Computed values

formula, symmetry, case, theory, result
monoclinic CuIrF7, "C2/m, #12", -, r2SCAN, density 4.55 g/cm³; energy above competing phases 11 meV/atom; cohesive energy 3.60 eV/atom
pyrite-type SiN2, -, -, r2SCAN, volume 7.3 Å³ per atom
monoclinic Sr4HgS5, "C2/m, #12", no spin, r2SCAN, formation energy -2.00 eV per atom
monoclinic Fe2SbO6, "Cm, #8", -, r2SCAN, largest atomic moment 3.81 μB; magnetisation 0.00 T; lead of parallel spins over the best other order -75 meV per magnetic atom